crystal  space group  functional  energy of mixing from UPt5 and UNi5 in the F-43m structure [meV/atom]
PtNi4U  R3m  DFT (PBEsol)  -0.480